{"compound": "Cu₂SnBi", "space_group": "P3̄m1", "system": "P3̄m1 site ordering, fraction of unlike pairs = 25%", "method": "r2SCAN", "remark": "doubtful", "energy relative to the P3̄m1 ordering with 50% unlike pairs [meV atom⁻¹]": -2.192}
{"compound": "InScN₂", "space_group": "P3m1", "method": "LDA", "remark": "doubtful: it includes the strain energy of another functional's geometry", "energy relative to the P3̄m1 ordering with 50% unlike pairs [meV atom⁻¹]": 18.69}